Calculated properties

- AlCsC$_2$O$_6$ (R$\bar{3}$), point defect Al$_{\mathrm{i}}^{0}$, 40 atoms/cell: DFT (LDA) net magnetic moment of the simulation cell (spin only) 1 μB, maximum local spin moment 0.802 μB
- GeSi$_5$ (Cc), point defect V$_{\mathrm{Si}}^{0}$ (site 2 of 5), 72 atoms/cell: hybrid DFT (HSE06) (remark: doubtful) net magnetic moment of the simulation cell (spin only) 2 μB
- GaBi$_3$O$_6$(001) surface (P2$_1$/c), film 8.1 angstroms in thickness: DFT (r2SCAN) surface energy σ 0.28 J/m2
- Ag$_2$K(10$\bar{1}$0) surface (P6$_3$/mmc), film 9.9 angstroms in thickness: DFT (PBEsol) surface energy σ 0.36 J/m2
- In$_2$ZnS$_4$ (P$\bar{4}$2m): DFT (PBEsol) bulk modulus B$_0$ 43 GPa
- Sn$_2$Pb$_3$S$_2$Te$_3$ (Cm): DFT (PBEsol) (remark: without LO-TO splitting) highest-frequency Γ mode without LO–TO splitting 205 cm-1
- AgRbSiF$_6$ (P312), point defect He$_{\mathrm{i}}^{0}$, 27 atoms/cell: hybrid DFT (HSE06) computed widest gap in the density of states around E$_F$ 5.477 eV, computed highest occupied to lowest unoccupied eigenvalue gap 5.477 eV
- GaMg$_2$ (P6$_3$/mmc): DFT (PBEsol) DOS within ~0.2 eV of E$_F$ 0.362 states/eV per atom
- SnAl$_3$Ni$_4$RuLa$_6$ (P$\bar{6}$m2): DFT (PBEsol) DOS within ~0.4 eV of E$_F$ 0.865 states/eV per atom
- HfScSb (P4/nmm), point defect Mg$_{\mathrm{Sc}}$, sublattice concentration 1/8: vdW-DF2 energy of substitution 0.60 eV
- PtSe$_2$, freestanding sheet: hybrid DFT (HSE06) EA 4.06 eV
- Mo$_3$WTa$_2$N$_4$ (P4mm): hybrid DFT (HSE06) computed E$_g$ 0.00 eV
- SbAsTe$_3$ (Pnma), freestanding sheet, layer number N = 1: PBEsol+D3 EA 3.90 eV
- SnCa$_2$Ba(001) surface (Cmcm), film 9.0 angstroms in thickness: DFT (PBEsol) DOS within ~0.2 eV of E$_F$ 1.257 states/eV per atom
- Sn$_2$Au$_3$Mg$_8$(110) surface (Cmmm), film 7.6 angstroms in thickness: N12-SX computed E$_g$ 0.00 eV
- Pb$_4$AsI$_5$(100) surface (C2/m), film 9.6 angstroms in thickness: HISS+SOC computed E$_g$ 0.98 eV
- RuHfSi(100) surface (Pnma), film 15.9 angstroms in thickness: r2SCAN+D3(BJ)-ATM surface energy σ 3.04 J/m2
- CuIrLaCa(110) surface (Amm2), film 8.6 angstroms in thickness: r2SCAN+SOC DOS within ~0.2 eV of E$_F$ 0.526 states/eV per atom
- CoMgAs(110) surface (Pnma), film 5.0 angstroms in thickness: r2SCAN+rVV10 DOS within ~0.2 eV of E$_F$ 0.249 states/eV per atom, electron spin polarization in an energy window around E$_F$ -53.35 %, maximum local spin moment 1.626 μB
- Y4ZnGa3 (Imm2), (100) surface, 4.0 Å film: DFT (PBEsol) E$_{vac}$ − E$_F$ 2.93 eV
- PdAuAg4 (C2/m), (100) surface, 17.0 Å film: DFT (PBEsol) surface energy σ 1.21 J/m2
- Zr$_3$YC$_2$S$_2$ (P3m1), point defect N$_{\mathrm{C}}$ (next to 6 Zr), sublattice concentration 1/8: DFT (PBEsol) DOS within ~0.4 eV of E$_F$ 0.288 states/eV per atom
- Mo$_3$Ti$_2$(11$\bar{2}$0) surface (R$\bar{3}$m), film 13.2 angstroms in thickness: r2SCAN+SOC surface energy σ 2.52 J/m2
- Sn$_3$InPd$_4$Ba$_2$ (P$\bar{4}$m2), point defect V$_{\mathrm{Pd}}^{0}$ (site 2 of 3), 30 atoms per supercell, pure elements as reference: DFT (PBEsol) formation energy E$_f$ 1.19 eV
- NbVO$_4$(100) surface (Cmm2), film 6.6 angstroms in thickness: hybrid DFT (HSE06) net magnetic moment μ 0.33 μB/atom
- PtNbGe(010) surface (Pnma), film 3.9 angstroms in thickness: DFT (r2SCAN) E$_{vac}$ − E$_F$ 4.44 eV
- Y4GeBiSe2 (P2/m), P substituting for Bi, 1 in 4: hybrid DFT (HSE06) energy of substitution -1.90 eV
- Rh$_2$LaB$_2$N (I4/mmm), point defect O$_{\mathrm{N}}$, sublattice concentration 1/5: MS-PBEl (remark: doubtful: it includes the strain energy of another functional's geometry) energy of substitution -1.65 eV
- InCu(10$\bar{1}$0) surface (P6/mmm), film 15.3 angstroms in thickness: WC E$_{vac}$ − E$_F$ 4.15 eV
- Mg2Hg2TeSe3 (Pm): WC mean atomic volume 28.4 Å^3/atom
- Mo$_2$Ta$_5$ (R$\bar{3}$m), point defect Zr$_{\mathrm{Ta}}$ (next to 4 Mo and 10 Ta), with 20% zirconium: rev-vdW-DF2 DOS within ~0.4 eV of E$_F$ 1.036 states/eV per atom
- YSc3Al4N8 (Cm), neutral Sc vacancy (site 2 of 3), 64-atom cell, from the pure elements: DFT (r2SCAN) formation energy E$_f$ 8.93 eV